First-principles data

InCrHf₂ in P4/mmm, uniaxial [100] strain of +1.6%
functional: r2SCAN+rVV10
atomic volume: 18.8 Å³/atom

KSrSb in F-43m
functional: SevenNet-l3i5 (machine-learned potential)
atomic volume: 43.7 Å³/atom

Ti2AgAl3 in Cmmm, +0.75% biaxial strain in the (010) plane
functional: TM
atomic volume: 16.0 Å³/atom

Bi2TlO4F in C2/m
functional: DFT-LDA
atomic volume: 14.2 Å³/atom